Calculated properties

a-Al₂O₃ (7.2 OH/nm²), reaction OH* + OctPO3H2 → C8H18O3P* + H2O (OctPO3H2 = octylphosphonic acid), slab cell with a surface area of 2.22 nm² | ωB97M-V//r²SCAN+rVV10 (remark: not checked against measurements; one patch of a glass that a learned potential made; the path is probably at a poor site; the slab has a lower form) | ΔE_rxn (separated reactants → separated products, surface annealed) -1.54 eV
Si₀.₅Ge₀.₅(100)-2×1 with one H saturating the dangling bond of each dimer atom, etch step (*Ge)2(*SiH)GeH + O(g) → (*Ge)2(*SiH)Ge• + OH(g) (O• taking H), 1.22 nm² slab model | HSE06-D3(BJ)//r²SCAN+rVV10 (remark: not checked against measurements; one random arrangement of the alloy; other bonds change too) | ΣE(isolated products) − ΣE(isolated reactants) -1.43 eV
the reaction AlClI2* → AlI2* + Cl* on Al/Ni-terminated NiAl(110) | r²SCAN+rVV10//rev-vdW-DF2 (remark: this method puts whole depositions too far uphill; a pose with a barely broken bond is lower) | reaction energy with each species adsorbed separately 0.17 eV
Si(100)-(2×1) passivated with one F per dimer atom (two per dimer), etch step (*Si)2(*SiF)SiF + H(g) → (*Si)(*SiF)SiHF + *Si• (H• breaking the Si-Si back bond), A = 1.18 nm² per surface cell | HSE06-D3(BJ)//r²SCAN+rVV10 (remark: not checked against measurements) | product energy with respect to the separated reactants -1.03 eV
TiCl₂* -> TiCl* + Cl* on γ-TiAl(110) with Al termination | RPBE//rev-vdW-DF2 (remark: this method puts whole depositions too far uphill; may include the slab's own magnetism) | reaction energy with each species adsorbed separately 0.68 eV
clean AlN(10-10), reaction Ge (adatom) + Al (top layer) → Ge (top layer) + Al (adatom) (an adatom's exchange into the top layer), 1.23 nm² cell | RPBE//r²SCAN+rVV10 (remark: not checked against measurements) | reaction energy 1.22 eV
dissociation of adsorbed CH₃C(CH₂)OH into CH₃C(CH)OH* and H* on Al-terminated RuAl(100) | rev-vdW-DF2 (remark: not checked against measurements) | reaction energy with each species adsorbed separately 0.38 eV
dissociation of adsorbed SiH₃SiH₂SiH₂ into adsorbed SiH₂SiH₂ and SiH₃ on Si-terminated hexagonal MoSi₂(101̄1) | r²SCAN+rVV10//rev-vdW-DF2 (remark: not checked against measurements; a bond is so stretched that an adsorbate may be little more than its pieces) | reaction energy with each species adsorbed separately -1.11 eV
the reaction RhCp(CO)* → Rh(Cp)* + CO* on Rh(111) | optB88-vdW//rev-vdW-DF2 (remark: this method puts whole depositions too far uphill) | reaction energy with each species adsorbed separately -0.04 eV
the reaction Al(CH3CH(CH2)CH3)2* + Ta(CH3)3Cl2* → Al(CH3CH(CH2)CH3)2Cl* + Ta(CH3)3Cl* on Al-terminated Al3Ta(110) | RPBE//rev-vdW-DF2 (remark: this method puts whole depositions too far uphill; an adsorbed state has a lower form, perhaps behind a barrier; a pose with a barely broken bond is lower) | reaction energy with each species adsorbed separately -1.32 eV
bond scission of adsorbed COOH that gives CO₂* and H* on ruthenium (101̄1) | RPBE//rev-vdW-DF2 (remark: not checked against measurements) | reaction energy with each species adsorbed separately -0.18 eV
bond scission of adsorbed CH₂C(O)O that gives CH₂CO* and O* on copper (111) | optB88-vdW//rev-vdW-DF2 (remark: not checked against measurements) | reaction energy with each species adsorbed separately 1.01 eV
SiCl₂CH₂CHCH₂* dissociation into CH₂CHCH₂* and SiCl₂* on the Co/Si-terminated CoSi(100) surface | RPBE//rev-vdW-DF2 (remark: not checked against measurements) | reaction energy with each species adsorbed separately 0.46 eV
a-Ta₂O₅ (4.7 OH/nm²), reaction HfCp(OMe)3 → Hf(C5H5)(OMe)2* + OMe* (HfCp(OMe)3 = (cyclopentadienyl)trimethoxohafnium), slab cell with a surface area of 1.27 nm² | optB88-vdW//r²SCAN+rVV10 (remark: not checked against measurements; one patch of a glass that a learned potential made; the slab has a lower form) | reaction energy with the products still adsorbed and the surface annealed, referenced to the separated reactants -2.26 eV
the reaction CH3NH2* → CH3* + NH2* on Si-terminated Mo3Si(110) | rev-vdW-DF2 (remark: not checked against measurements) | reaction energy with each species adsorbed separately -0.45 eV
CH₃N(C)CHCHN(CH₂)CH₂* → CH₂N(CH₂)CHCH* + CH₃NC* over Ni-terminated δ-Ni₂Si (100) (b < a < c) | RPBE//rev-vdW-DF2 (remark: not checked against measurements) | reaction energy with each species adsorbed separately -0.41 eV
MoO₂(NH)Cl(ad) → MoO₂(HCl)N(ad) step on the Mo/N termination of β-Mo₂N(001) | r²SCAN+rVV10//rev-vdW-DF2 (remark: this method puts whole depositions too far uphill; the program warned about an electronic state) | reaction energy with each species adsorbed separately 2.44 eV
amorphous TiO2 with 4.1 OH per nm², reaction O-H* + SiMe2(NMe2)2 → O-SiMe2(NMe2)* + HNMe2 (SiMe2(NMe2)2 = bis(dimethylamino)dimethylsilane), 1.46 nm² cell | optB88-vdW//r²SCAN+rVV10 (remark: not checked against measurements; one patch of a glass that a learned potential made) | ΔEr for forming the adsorbed products from the non-interacting reactants -2.21 eV | ΔEr for non-interacting reactants going to non-interacting products -1.45 eV | E_des of the gaseous product 0.76 eV
model native oxide of Mo: a-MoO₃, 4.1 OH nm⁻², reaction Hf(MeCp)2Me(OMe) → Hf(MeCp)2(OMe)* + Me* (Hf(MeCp)2Me(OMe) = methoxo(methyl)bis(methylcyclopentadienyl)hafnium), slab cell with a surface area of 1.46 nm² | optB88-vdW//r²SCAN+rVV10 (remark: not checked against measurements; one patch of a glass that a learned potential made) | ΔEr for forming the adsorbed products from the non-interacting reactants -2.22 eV
bond scission of adsorbed IrO(CH₂CHCH₂) that gives Ir(CH₂CHCH₂)* and O* on iridium (111) | rev-vdW-DF2 (remark: this method puts whole depositions too far uphill) | reaction energy with each species adsorbed separately -0.18 eV
hydroxylated (101) surface of α-cristobalite SiO₂, 4.9 OH nm⁻², all single silanols, reaction Mg-O-H* + Hf(NMe2)4 → Mg-O-Hf(NMe2)3* + HNMe2 (next cycle's ligand exchange; following O-H* + MgCp2 → O-Mg(C5H5)* + CpH and then O-Mg(C5H5)* + H2O → O-Mg(OH)* + CpH; the grafted Mg is bonded to two O and one OH of the surface), lateral cell area of 1.63 nm² | ωB97M-V//r²SCAN+rVV10 (remark: not checked against measurements; the reference surface relaxed to a lower form) | energy change on going from the separated reactants to the separated products -1.05 eV | reaction energy from separated reactants to adsorbed products, before desorption -2.32 eV | desorption energy of the gas-phase product 1.28 eV
CHCHCCHC_ad → CHCCCHC_ad + H_ad on TiSi₂(021) (C49 phase, Si termination, axes b > c > a) | RPBE//rev-vdW-DF2 (remark: not checked against measurements; the surface itself rearranges) | reaction energy with each species adsorbed separately 0.73 eV
native copper oxide modeled as Cu₂O(100) with 5.6 bridging OH nm⁻², reaction OH* + aniline → NHPh* + H2O, slab cell with a surface area of 1.43 nm² | HSE06-D3(BJ)//r²SCAN+rVV10 (remark: not checked against measurements) | ΔEr for forming the adsorbed products from the non-interacting reactants -1.00 eV | ΔEr for non-interacting reactants going to non-interacting products -0.48 eV | E_des of the gaseous product 0.52 eV
the reaction Mo(CO)(NO)* → Mo(CO)* + NO* on Mo(321) | optB88-vdW//rev-vdW-DF2 (remark: this method puts whole depositions too far uphill) | reaction energy with each species adsorbed separately 0.45 eV
surface reaction AlH* ⟶ Al* + H* on the Al/Sc-terminated Al₃Sc(111) slab | RPBE//rev-vdW-DF2 (remark: this method puts whole depositions too far uphill) | reaction energy with each species adsorbed separately -0.19 eV
splitting of surface-bound CoCl into adsorbed cobalt and chlorine atoms on Si-terminated CoSi₂(111) | RPBE//rev-vdW-DF2 (remark: this method puts whole depositions too far uphill) | reaction energy with each species adsorbed separately 0.02 eV
otherwise clean Ge(001)-2×1, reaction SiH2CH3* → SiH2* + CH3* (decomposition of an adsorbed fragment; the group's CH3 moves to a surface Ge atom that is two bonds from its site, and its Si atom bonds to a surface Ge atom that is two bonds from its site) at the two atoms of one dimer (Ge-SiH2CH3 and Ge-H), 2.56 nm² cell | HSE06-D3(BJ)//r²SCAN+rVV10 (remark: not checked against measurements; a state with two lone dangling bonds may have a lower, spin-polarized form) | reaction energy 0.35 eV
the reaction SiH3CH3* → CH3* + SiH3* on Si-terminated TiSi(210) (axes b < c < a) | r²SCAN+rVV10//rev-vdW-DF2 (remark: not checked against measurements) | reaction energy with each species adsorbed separately 0.38 eV
CNH* → CN* + H* on Ni/Si-terminated NiSi(111) | rev-vdW-DF2 (remark: not checked against measurements) | reaction energy with each species adsorbed separately -0.06 eV
*CHNC(CH₃)NC + *O → *CNC(CH₃)NC + *OH on Co(0001) | optB88-vdW//rev-vdW-DF2 (remark: not checked against measurements) | reaction energy with each species adsorbed separately -0.24 eV
dissociation of adsorbed C₂H₄ into 2 adsorbed CH₂ on the Si-terminated TaSi₂(101̄2) surface | optB88-vdW//rev-vdW-DF2 (remark: not checked against measurements; the surface itself rearranges) | reaction energy with each species adsorbed separately -0.30 eV
bond scission of adsorbed W(OH)Cl₄ that gives WOCl₄* and H* on tungsten (110) | rev-vdW-DF2 (remark: this method puts whole depositions too far uphill) | reaction energy with each species adsorbed separately -0.72 eV